the potassium copper iridium sulfide KCuIr2S4 [P-3m1, trigonal] was studied in r2SCAN, where its shear modulus equals 34 GPa and its modulus of elasticity equals 90 GPa. the niobium iron osmium antimonide Nb4FeOs3Sb4 [P-43m, cubic] was studied in r2SCAN, where its shear modulus equals 81 GPa and its modulus of elasticity equals 212 GPa. Within r2SCAN, CaTi6O12 [C2/m] is found to have a shear modulus of 69 GPa and a modulus of elasticity of 183 GPa. Within r2SCAN, the copper gold thallium phosphide CuAuTlP2 [Cmcm, orthorhombic] is found to have a shear modulus of 25 GPa and a modulus of elasticity of 67 GPa. the cesium scandium telluride CsSc6Te8 [Pmma, orthorhombic] was studied in r2SCAN, where its shear modulus equals 16 GPa and its modulus of elasticity equals 42 GPa. the aluminum germanide AlGe [P-1, triclinic] was studied in r2SCAN, where its shear modulus equals 43 GPa and its modulus of elasticity equals 106 GPa. the magnesium tungsten nitride MgWN2 [P-6m2, hexagonal] was studied in r2SCAN, where its shear modulus equals 122 GPa and its modulus of elasticity equals 318 GPa. Within r2SCAN, the titanium vanadium rhenium nitride TiVRe10N6 [R3m, rhombohedral] is found to have a shear modulus of 228 GPa and a modulus of elasticity of 575 GPa. Within r2SCAN, the magnesium manganese oxide MgMnO4 [P-1, triclinic] is found to have a shear modulus of 39 GPa and a modulus of elasticity of 96 GPa. Within r2SCAN, Co7Si18 [C2/m] is found to have a shear modulus of 85 GPa and a modulus of elasticity of 220 GPa. Ag2MgSn2Cl8 [Pnn2] was studied in r2SCAN+rVV10, where its shear modulus equals 6 GPa and its modulus of elasticity equals 15 GPa. LiPr2SbO6 [P21/c] was studied in r2SCAN, where its shear modulus equals 59 GPa and its modulus of elasticity equals 149 GPa. HgAl2SiO6 [C2] was studied in r2SCAN, where its shear modulus equals 69 GPa and its modulus of elasticity equals 178 GPa. the erbium silicide ErSi [Cmcm, orthorhombic] was studied in r2SCAN, where its shear modulus equals 73 GPa and its modulus of elasticity equals 175 GPa. Within r2SCAN, the lutetium bismuth sulfide Lu3BiS6 [Ia-3, cubic] is found to have a shear modulus of 28 GPa and a modulus of elasticity of 75 GPa. the strontium silver tantalum oxide Sr4AgTa3O12 [P21/c, monoclinic] was studied in r2SCAN, where its shear modulus equals 62 GPa and its modulus of elasticity equals 163 GPa. Within r2SCAN+rVV10, ordered Hg0.5Cd0.5Se0.4S0.6 [P2, monoclinic] is found to have a shear modulus of 14 GPa and a modulus of elasticity of 39 GPa. Within PBEsol, intermetallic Ni3Cu2 [C2/m, monoclinic] is found to have a shear modulus of 86 GPa and a modulus of elasticity of 225 GPa. the scandium palladium tin silicide Sc7Pd40Sn8Si [I4/mmm, tetragonal] was studied in r2SCAN, where its shear modulus equals 53 GPa and its modulus of elasticity equals 142 GPa. Zr2Re7N14 [Cmcm] was studied in r2SCAN, where its shear modulus equals 136 GPa and its modulus of elasticity equals 342 GPa. Hf2N3H2 [P63/mmc, hexagonal] was studied in r2SCAN+D4, where its shear modulus equals 61 GPa and its modulus of elasticity equals 147 GPa. Within r2SCAN+U, the manganese gold aluminum oxide MnAuAlO4 [P2/c, monoclinic] is found to have a shear modulus of 52 GPa and a modulus of elasticity of 137 GPa. LiGaSi2O6 clinopyroxene [C2/c, monoclinic] was studied in r2SCAN, where its shear modulus equals 70 GPa and its modulus of elasticity equals 178 GPa. Within r2SCAN+rVV10, LaBi5Sb2S12 [P21/m, monoclinic] is found to have a shear modulus of 16 GPa and a modulus of elasticity of 41 GPa. Within r2SCAN, Cs2Ba2TiNb2O10 [Cmce, orthorhombic] is found to have a shear modulus of 30 GPa and a modulus of elasticity of 76 GPa. the hafnium platinum boride HfPt11B3 [P-6m2, hexagonal] was studied in r2SCAN, where its shear modulus equals 56 GPa and its modulus of elasticity equals 156 GPa. Mg3(SO4)2(SeO4) [Pnma, orthorhombic] was studied in r2SCAN, where its shear modulus equals 46 GPa and its modulus of elasticity equals 113 GPa. the vanadium iron boride VFe3B4 [Pmmn, orthorhombic] was studied in r2SCAN, where its shear modulus equals 192 GPa and its modulus of elasticity equals 460 GPa. Within PBEsol, the magnesium copper silicide Mg6Cu16Si7 [Fm-3m, cubic] is found to have a shear modulus of 64 GPa and a modulus of elasticity of 163 GPa. intermetallic CaLa2Co [Pnma, orthorhombic] was studied in r2SCAN, where its shear modulus equals 13 GPa and its modulus of elasticity equals 33 GPa. In the lab, Si (Fd-3m) shows a shear modulus of 66.5 GPa and a Young's modulus of 169 GPa (single crystal, bulk crystal). Si [I-43m] was studied in r2SCAN, where its shear modulus equals 52 GPa and its modulus of elasticity equals 129 GPa. Within r2SCAN, the scandium titanium nitride ScTiN2 [P4/nmm, tetragonal] is found to have a shear modulus of 188 GPa and a modulus of elasticity of 450 GPa.